Calculated properties

Q: What does harmonic transition-state theory on r2SCAN+rVV10//rev-vdW-DF2 give for c-[C(CHCH)CHCHCHCH]* + O* → c-[C(CHC)CHCHCHCH]* + OH* on Ru(0001) (remark: the same calculation in rev-vdW-DF2 missed its lab check on barriers)?
A: The base-10 logarithm of the per-site forward rate constant in s⁻¹ at 200 °C and unit coverages is -2.1, the base-10 logarithm of the per-site forward rate constant in s⁻¹ at 300 °C and unit coverages is 0.7, the base-10 logarithm of the per-site forward rate constant in s⁻¹ at 400 °C and unit coverages is 2.6 and the log10 k<sub>b</sub> (s⁻¹ per site, unit coverages) at 300 °C is 4.6.

Q: What does PBE0-D3(BJ)//ωB97X-D3(BJ) give for the gas-phase dissociative electron attachment e⁻ + Co(OMe) → Co⁻ + OCH3 (remark: not checked against measurements; a ground state's spin is unsure)?
A: The thermodynamic threshold (T = 0 K) is 1.92 eV.

Task: estimate the CCSD(T)//ωB97X-D3(BJ) result for gaseous SiH2(nBu) (name: butyldihydridosilicon) (remark: not checked against measurements).
Answer: vertical IP 7.89 eV, adiabatic IP 6.68 eV, vertical EA 0.63 eV and vertical detachment energy (VDE) of the anion 1.73 eV

Task: estimate the r2SCAN+rVV10 result for the etch step (*CH2)2(*O)SiF + HF(g) + NH3(g) → (*CH2)(*O)SiF2 + *CH3 + NH3(g) (HF breaking the Si-C back bond, with NH3 as the proton's relay; CH2 in place of two of the site's O neighbours) on hydroxylated α-cristobalite SiO<sub>2</sub>(101) with 4.9 single silanols per nm² (cell area 1.63 nm²).
Answer: d(Si–F) of the new bond in the product 1.60 Å and d(C–H) of the new bond in the product 1.08 Å

Task: estimate the HSE06-D3(BJ)//r2SCAN+rVV10 result for the reaction Fe* + SiCl4(g) → [1 Si in Fe's place, with 1 Cl adsorbed]* + FeCl3(g) at a top Fe atom (originally bonded to 5 O) on clean (01-12) facet of α-Fe<sub>2</sub>O<sub>3</sub> (cell area 1.35 nm²) (remark: not checked against measurements; a state may be metastable).
Answer: conversion energy ΔE<sub>conv</sub> -1.21 eV

Q: What does PBE0-D3(BJ)//ωB97X-D3(BJ) give for the gas-phase ion-pair formation e⁻ + SiPhF3 → SiPhF2⁺ + F⁻ + e⁻ (remark: not checked against measurements)?
A: The thermodynamic threshold (T = 0 K) is 10.63 eV.

Task: estimate the r2SCAN+rVV10 result for a surface N atom (bonded to 4 Ta, and to C of the adsorbate; 0.5 Å above the adsorbate-free surface's top heavy atom) beside reacted hexafluorobutadiene (split into C4F2 (on N and Ta) and 4 × F (on Ta)) on distorted, bare (100) slab of cubic TaN (surface coverage 0.65 nm⁻²) (remark: the thin slab distorts; the surface is metastable, as it has a lower form; other products may be lower).
Answer: N-Ta bond length (min) 2.21 Å, longest N–Ta bond length 2.38 Å and bond length between surface N and adsorbate C 1.41 Å

Q: What does ωB97X-D3(BJ) give for gaseous SiCl3(NiPr2) (name: trichloro(diisopropylamino)silane)?
A: The net Hirshfeld charge on the Si atom is 0.37 e, the lowest Hirshfeld (stockholder) charge at any one chlorine centre is -0.12 e, the most positive Cl net atomic charge by Hirshfeld partitioning is -0.09 e and the Hirshfeld charge on the diisopropylamido ligand is -0.04 e.

Task: estimate the rev-vdW-DF2//r2SCAN+rVV10 result for an inhibitor layer of HCOOH (bound by HCOOH → CHO2* + ½ H2) on clean Cu(111) (supercell area of 1.48 nm²) (remark: r2SCAN+rVV10 missed its lab check on layers' densities and losses).
Answer: stepwise reaction energy per added molecule for a coverage increase from 0 to 0.7 molecules/nm² -0.52 eV, stepwise reaction energy per added molecule for a coverage increase from 0.7 to 1.3 molecules/nm² -0.56 eV, stepwise reaction energy per added molecule for a coverage increase from 1.3 to 2 molecules/nm² -0.61 eV, stepwise reaction energy per added molecule for a coverage increase from 2 to 2.7 molecules/nm² -0.55 eV, stepwise reaction energy per added molecule for a coverage increase from 2.7 to 4 molecules/nm² -0.54 eV and stepwise reaction energy per added molecule for a coverage increase from 4 to 4.7 molecules/nm² -0.56 eV

Q: What does r2SCAN ΔSCF on r2SCAN+rVV10 geometries give for an O atom (in C4H10O3P; bonded to H and P; donating an H bond to O) of reacted BuPO3H2 (split into C4H10O3P (on Hf) and H (on O)) on (-111)-oriented monoclinic HfO<sub>2</sub> after surface hydroxylation (2.3 × 10¹⁴ terminal and 2.3 × 10¹⁴ bridging OH groups/cm²) (surface coverage 0.76 nm⁻²) (remark: its lab check passed, but had no case like this; other products may be lower)?
A: The O 1s XPS peak position on a binding-energy scale zeroed at the adsorbate-free surface's vacuum level and calibrated with one measured line is 537.81 eV, the O 1s CLS relative to the substrate component is 2.60 eV, the ΔBE_initial(O 1s) vs. substrate peak is 1.00 eV and the core-hole screening contribution to the O 1s BE shift relative to the substrate signal is 1.60 eV.

Q: What does r2SCAN + T-matrix and Boltzmann transport give for substitutional Li (Li<sub>Ge</sub>) in Ge (1 × 10^20 defects per cm^3, each with charge -1 and 2 unpaired electrons, no phonon scattering by free carriers) (remark: this method missed its lab check on dopants that give free carriers; leaves out scattering by the defect's spin or reorientation; rough, as its electronic state depends on the k-points; rough, as an atom is too loosely held to be harmonic)?
A: The average phonon-defect scattering rate at 0.5 THz due to the mass difference only is 0.0086 ns⁻¹, the average phonon-defect scattering rate at 1 THz due to the mass difference only is 0.14 ns⁻¹, the average phonon-defect scattering rate at 1.5 THz due to the mass difference only is 0.77 ns⁻¹, the average phonon-defect scattering rate at 2 THz due to the mass difference only is 4.4 ns⁻¹, the average phonon-defect scattering rate at 3 THz due to the mass difference only is 29 ns⁻¹ and the average phonon-defect scattering rate at 4 THz due to the mass difference only is 45 ns⁻¹.

Task: estimate the DFT (r2SCAN) result for a freestanding 1.06-nm-thick (100)-oriented thin film of NTi (No. 225) ([011] transport, 5 ML slab, 300 K) (remark: not checked against measurements).
Answer: ballistic electrical conductance per unit width with a rigid -0.2 eV shift of the Fermi level 16.3 G₀/nm, ballistic electrical conductance per unit width with a rigid -0.1 eV shift of the Fermi level 17.0 G₀/nm, ballistic electrical conductance per unit width with a rigid +0.1 eV shift of the Fermi level 17.6 G₀/nm and ballistic electrical conductance per unit width with a rigid +0.2 eV shift of the Fermi level 17.6 G₀/nm

Task: estimate the ωB97M-V//ωB97X-D3(BJ) result for gaseous CH3CHNHCH(CH3)CH2CH3 (remark: not checked against measurements; the ion is at best metastable).
Answer: electron affinity (adiabatic) -0.34 eV

Q: What does r2SCAN+rVV10 with spin–orbit coupling give for Sn on Si's site in free-standing monolayer WSi2N4 (remark: such values missed their lab check)?
A: The acceptor level (0/-) above E<sub>v</sub> is 0.55 eV, the acceptor level (0/-) below E<sub>c</sub> is 1.67 eV and the (0/-1) transition level referenced to vacuum is -4.66 eV.

Q: What does HSE06-D3(BJ)//r2SCAN+rVV10 give for the reaction Bi (adatom) + Ge (top layer) → Bi (top layer) + Ge (adatom) (incorporation of an adatom) on clean Si(001)-2×1, with its top layer of Ge (simulation cell of area 2.36 nm²) (remark: its k-points omit Γ, so the gap may be too wide)?
A: The calculated gap of the thin slab with its surface states (with Bi as an adatom) is 0.95 eV, the highest occupied level of the slab (with Bi as an adatom, relative to vacuum) is -5.06 eV, the lowest unoccupied level of the slab (with Bi as an adatom, relative to vacuum) is -4.12 eV, the calculated gap of the thin slab with its surface states (with Bi in the top layer, and the Ge atom that it displaced as an adatom nearby) is 0.83 eV, the highest occupied level of the slab (with Bi in the top layer, and the Ge atom that it displaced as an adatom nearby, relative to vacuum) is -5.27 eV and the lowest unoccupied level of the slab (with Bi in the top layer, and the Ge atom that it displaced as an adatom nearby, relative to vacuum) is -4.44 eV.

Task: estimate the ωB97M-V without VV10//ωB97X-D3(BJ) result for gaseous CF2Cl2 (name: dichlorodifluoromethane).
Answer: μ 0.54 D and orientationally averaged static electronic polarizability 6.64 Å³